First-principles data

With PET-OMat-S (machine-learned potential), we obtain for Pb4SnTe5 [I4/mmm, #139] a ΔH_f of -0.4 eV/atom.

Calculations on a neutral Zr vacancy (VZr) (next to 4 In and 8 Zr) in HfZr6In [P4/mmm, #123] (calculated in a cell of 32 atoms) with GGA-PBEsol yield a near-Fermi-level density of states (DOS, window half-width ≈ 0.4 eV) of 1.201 states/eV per atom.

Calculations on Co3NiSe2S6 [C2/m] with rVV10 yield a ΔH_f of -0.4 eV/atom.

Calculations on a neutral Sr vacancy (VSr) (site 1 of 2) in Sr4MoAlO8 [Cmmm, #65] (calculated in a cell of 28 atoms) with r²SCAN (remark: doubtful: differences from other cells or methods may come from unequal k-meshes, smearings or other settings) yield a maximum local spin moment of 0.000 μB.

Calculations on Nb2WRuO8 [Cmmm, #65] with PET-OMat-S (machine-learned potential) yield a bulk elastic modulus of 228 GPa.

Calculations on Ag substituting for Si in Heusler MnCo2Si [Fm-3m] (1 in 8) with BEEF-vdW yield a near-Fermi-level density of states (DOS, window half-width ≈ 0.4 eV) of 0.436 states/eV per atom, a spin polarisation near the Fermi level of 63.83 %, a net spin magnetic moment per cell of 37.05 μB and a maximum local spin moment of 3.038 μB.

With DFT-LDA, we obtain for neutral Al on the Ag site (AlAg) (next to 6 Ag, 1 Al and 7 Mg) in Mg5Ag6Al [C2/m, #12] (24-atom cell, μ_i = μ_i(pure element)) (remark: doubtful: it includes the strain energy of another functional's geometry) a formation energy E_f of 0.7 eV.

Calculations on Zn substituting for Ta in Ta2GaC MAX phase [P63/mmc] (1 in 16) with GGA-PBEsol yield a substitution energy of 2.7 eV.

Calculations on a neutral Mg self-interstitial (Mg_i) in ordered MgSe0.5Te0.5 [R-3m, #166] (calculated in a cell of 52 atoms) with GGA-PBEsol (remark: doubtful) yield a net spin magnetic moment per cell of 0.164 μB and a maximum local spin moment of 0.006 μB.

Calculations on the (110) surface of Ti2VFe [P4/mmm] (8.3 Å film) with HSE03 yield a vacuum work function of 4.3 eV.

Calculations on NiCu2Zn3 [P4/mmm, #123] with revTPSS yield a near-Fermi-level density of states (DOS, window half-width ≈ 0.4 eV) of 0.340 states/eV per atom.

With HSE, we obtain for Sr2CrO3 [Immm, #71] a theoretical bandgap energy of 1.5 eV.

Calculations on the (010) surface of PtPdIn [C2/m] (6.2 Å film) with BLYP yield a near-Fermi-level density of states (DOS, window half-width ≈ 0.2 eV) of 0.460 states/eV per atom.

With TM, we obtain for Ca2IrRhSi2 [P2_1/m, #11] a near-Fermi-level density of states (DOS, window half-width ≈ 0.4 eV) of 0.485 states/eV per atom.

Calculations on neutral P on the Ga site (PGa) in GaAl3PAs3 [Pmm2, #25] (32-atom cell, μ_i = μ_i(pure element)) with HSE (remark: doubtful: it includes the strain energy of another functional's geometry) yield a formation energy E_f of 3.0 eV.

With r²SCAN, we obtain for Zn2CdHg2Se2Te3 [Cm, #8] a ΔH_f of -0.5 eV/atom.